Simulation summary

At the DFT (r2SCAN) level, an O atom (bonded to 4 In; 3.99 Å from the defect) at an O vacancy holding one H (charge +1; as H on metal; the missing O was bonded to 4 In; nearest metals In at 2.2 Å, In at 2.3 Å, In at 2.5 Å, In at 2.7 Å and Zn at 2.9 Å) in amorphous indium-zinc oxide (5:1 In:Zn) (remark: not checked against measurements; a learned potential made the glass; without the cell's charged background, about 0.2 eV higher per unit of positive charge; with the core hole its sign may differ) shows an initial-state O 1s binding-energy shift (relative to its element's mean in the defect-free film) of 0.42 eV and an initial-state O 1s binding-energy shift (relative to the same atom without the defect) of 0.14 eV.
At the B2GP-PLYP-D3(BJ)//ωB97X-D3(BJ) level, the NH2⁻ + TeCl fragmentation channel in DEA to gaseous TeCl(NH2) (remark: not checked against measurements) shows a thermochemical threshold energy at 0 K of 1.67 eV.
At the r²SCAN-D4//ωB97X-D3(BJ) level, the gas-phase dissociative electron attachment e⁻ + ReO(OMe) → ReO⁻ + OCH3 (remark: not checked against measurements) shows a thermochemical threshold energy at 0 K of 3.16 eV.
At the PBEsol ΔSCF on HSE06 geometries level, an Al atom (bonded to 4 O at 1.72 to 1.78 Å; 3.4 Å from the defect's centre; 0.9 Å into the amorphous InGaZnO4 from the interface) at an O vacancy with added 2 F (charge 0; 0.5 Å into the amorphous Al2O3 from the interface) in a stack of bilayer of a-Al2O3 on top of a-InGaZnO4 (remark: atoms' shifts narrowly missed their lab check; one small model of the interface; includes a wider rearrangement of the stack; atoms move off their sites; the frozen core made Al's shifts 12% off in test molecules) shows a core-level Al 2p binding-energy shift (relative to the same atom without the defect) of 0.13 eV, an initial-state part of the Al 2p shift (relative to the same atom without the defect) of 0.14 eV and a final-state (screening) part of the Al 2p shift (relative to the same atom without the defect) of -0.01 eV.
At the rev-vdW-DF2 level, the band of the O-H stretch of hydrogen-bonded OH bonded to Si (the higher in wavenumber of 2 such; one mode per cell) at the reacting site after the step O-H* + SiMe2(NMe2)2 → O-SiMe(NMe2)2* + CH4 on α-cristobalite SiO2(101) with 4.9 single silanols per nm² (1.6 nm² cell) (remark: such values missed their lab check in r2SCAN+rVV10; the product may have lower forms) shows a harmonic wavenumber of 3415 cm-1.
At the hybrid DFT (HSE06) level, the Au interstitial (Au_i) in β-silicon nitride (P63/m) (charge -2, spin 1/2, about Cs symmetry, nucleus: N with 3 Si at 1.69 to 1.82 Å, 1.82 Å from the atom with the most spin, mean of 2 alike) (remark: this charge is never the stable one) shows a net p spin on the atom (in its PAW sphere) of 0.018 electrons.
According to ωB97M-V//ωB97X-D3(BJ), the gas-phase dissociative ionization e⁻ + SeH(NMe2) → SeH + NMe2⁺ + 2 e⁻ (remark: not checked against measurements; a ground state's spin is unsure; the ion is taken intact, though it has a lower isomer) has a thermochemical threshold energy at 0 K of 10.79 eV.
According to B2GP-PLYP-D3(BJ)//ωB97X-D3(BJ), the formation of the CO⁺/FeBr2(CO)⁻ ion pair in electron collisions with free FeBr2(CO)2 molecules (remark: not checked against measurements; spin-contaminated) has a thermochemical threshold energy at 0 K of 11.86 eV.
According to DFT (r2SCAN), a Zn atom (bonded to 4 O; 3.41 Å from the defect) at an O vacancy (charge 0; the missing O was bonded to 1 In and 3 Zn; nearest metals In at 1.7 Å, Zn at 1.7 Å, Zn at 1.7 Å, Zn at 2.6 Å and Zn at 3.3 Å) in amorphous indium-zinc oxide (1:1 In:Zn) (remark: not checked against measurements; a learned potential made the glass; with the core hole its sign may differ) has an initial-state Zn 1s binding-energy shift (relative to its element's mean in the defect-free film) of -0.12 eV and an initial-state Zn 1s binding-energy shift (relative to the same atom without the defect) of 0.39 eV.
At the binary-encounter-Bethe (BEB) theory on Hartree-Fock orbitals with an ωB97M-V threshold level, gaseous nacnac (name: the neutral radical of the N,N'-dimethyl-2,4-pentanediiminato ligand) shows a peak total electron-impact ionization cross section of 20.4 Å².
At the scalar-relativistic MP2 level, an isolated neutral He–Rb atom pair (lowest-energy electronic solution found, vs. two non-interacting atoms) (remark: not checked against measurements) shows an interaction energy (2.2 Å apart) of 0.490 eV, an interaction energy (2.4 Å apart) of 0.294 eV, an interaction energy (2.6 Å apart) of 0.195 eV, an interaction energy (2.8 Å apart) of 0.141 eV, an interaction energy (3 Å apart) of 0.108 eV and an interaction energy (3.25 Å apart) of 0.078 eV.
At the PBEsol on rescaled r²SCAN geometries level, a substrate-free layer, 1.14 nm thick, parallel to the (110) plane of copper (Fm-3m) (9-monolayer film, J ∥ [001], 300 K) (remark: not checked against measurements) shows a ballistic conductance per width of 14.2 G₀/nm, a ballistic conductance per cross-sectional area of 0.969 ×10¹⁵ S/m², a ratio to the bulk's ballistic conductance per area of 0.867 and a ratio to the bulk's conductivity (at the same constant relaxation time) of 0.782.
At the B3LYP-D4/C-PCM level, the first intermediate in the aqueous cleavage of the Si-Si bond of SiH2-SiH2 in the ring SiH2(SiH2)3 (a cluster model of amorphous silicon) by F⁻ (3 further explicit waters, etchant at 1 mol/L, associative path; at this point: adduct) shows a Si-Si distance (bond to the leaving group) of 2.511 Å, a Si-F distance (new bond) of 1.904 Å and an angle between the new bond and the bond to the leaving group of 174 degrees.
At the transition-state theory on r²SCAN+rVV10 level, a single Zr adatom on Mo(110) (remark: this method missed its lab check on barriers) shows a rate per path of hopping in the easiest direction (25 °C) of 1.1e+07 s⁻¹, a rate per path of hopping in the easiest direction (100 °C) of 1.2e+08 s⁻¹, a rate per path of hopping in the easiest direction (250 °C) of 1.9e+09 s⁻¹ and a rate per path of hopping in the easiest direction (400 °C) of 8.6e+09 s⁻¹.
According to ωB97M-V/SMD//B3LYP-D4, Ge–Si oxidation by H2O2(aq) in SiGe modeled as the GeH(OH)2-SiH3 cluster (3 additional explicit water molecules, 1 M etchant, stepwise oxidation) (remark: this method missed its lab check; ωB97M-V's barriers for Ge and SiGe are far above those from measured etch rates) has a Gibbs energy barrier at 25 °C (largest rise from the reactants or any minimum reached first) of 87.9 kJ/mol, a log10 of the Eyring rate per bond in s⁻¹ (25 °C, 1 mol/L of etchant) of -2.6 and a log10 of the second-order Eyring rate constant per bond in L mol⁻¹ s⁻¹ (25 °C, dilute limit) of -2.6.
At the PBEsol ΔSCF on HSE06 geometries level, a Si atom (bonded to 4 O at 1.57 to 1.74 Å; 2.3 Å from the defect's centre; 2.3 Å into the amorphous SiO2 from the interface) at interstitial H (charge +1; 1.2 Å into the amorphous SiO2 from the interface) in a stack of SiO2/Si(110) stack (remark: atoms' shifts narrowly missed their lab check; one small model of the interface; the frozen core made Si's shifts 12% too large in test molecules) shows a core-level Si 2p binding-energy shift (relative to the same atom without the defect) of 1.26 eV, an initial-state part of the Si 2p shift (relative to the same atom without the defect) of 1.26 eV and a final-state (screening) part of the Si 2p shift (relative to the same atom without the defect) of 0.00 eV.
According to hybrid DFT (HSE06), the Co interstitial (Co_i) in α-aluminium fluoride (remark: a lower state may be missing; a charge may not be stable; this method missed its lab check) has a lowest stable charge of -2 e.
At the r²SCAN-D4//ωB97X-D3(BJ) level, the gas-phase ion-pair formation e⁻ + Ti(OMe)2 → Ti(OMe)⁺ + OCH3⁻ + e⁻ (remark: not checked against measurements) shows a thermochemical threshold energy at 0 K of 9.49 eV.
At the hybrid DFT (HSE06) level, the Fe interstitial (Fe_i) in α-aluminum oxide (charge -1, spin 1/2, about C1 symmetry, nucleus: Fe with 3 O at 1.86 to 2.08 Å and 3 Al at 2.14 to 2.26 Å, part of the defect and with the most spin) (remark: transition-metal guests' couplings missed their lab check; this charge is never the stable one; the orbital term is left out, and may be large) shows a principal ⁵⁷Fe hyperfine value (smallest in size) of -16.2 MHz, a principal ⁵⁷Fe hyperfine value (middle in size) of -37.9 MHz, a principal ⁵⁷Fe hyperfine value (largest in size) of -74.5 MHz and a core-polarization part of the isotropic ⁵⁷Fe hyperfine coupling of -38.8 MHz.
At the ωB97M-V without VV10//ωB97X-D3(BJ) level, gaseous Zr(MeCp)Me (name: methyl(methylcyclopentadienyl)zirconium) (remark: not checked against measurements) shows a mean static electronic polarizability of 21.4 Å³.
At the DFT (r2SCAN) level, the C–Sn complex (C_O–Sn_Hf) in monoclinic hafnia (P21/c) (charge +2, at a 3-fold site of O, C1 symmetry, atom: the defect's C, with 3 O, 1 Sn and 1 Hf as neighbours) shows an on-site force constant (stiffest axis, with all other atoms held) of 46.3 eV/Å², an on-site force constant (middle axis, with all other atoms held) of 28.3 eV/Å² and an on-site force constant (softest axis, with all other atoms held) of 24.4 eV/Å².
At the RPBE level, Al_Ru–V_Ru defect complex in ruthenium aluminide (Pm-3m) (remark: not checked against measurements; uses lower magnetic states in which it wasn't relaxed) shows a binding energy (positive if they attract) (Ru vacancy and Al on Ru's site) of 0.16 eV.
At the HSE06 at r²SCAN's lattice level, Be on In's site next to interstitial H in zinc-blende InP (F-43m) (charge 0, C3v symmetry, local vibrational mode: the 3rd highest of 7 found about its light atoms, a bend or wag of H across its bond to P, 2-fold degenerate) (remark: further local modes may be missing) shows a harmonic wavenumber (64-site cell, one k-point) of 516 cm-1.
According to r²SCAN+rVV10, the band of the wag of SiH2 bonded to Ge and Si (mixed with the twist of SiH2 bonded to Ge and Si; one mode per cell) at the reacting site after the step Si2H6(g) → Si2H5* + H* (at the two atoms of one dimer (bare Si and bare Ge)) on clean Si(001)-2×1 (2.4 nm² cell) (remark: the product may have lower forms) has a share of the named motion in the band of 55 %.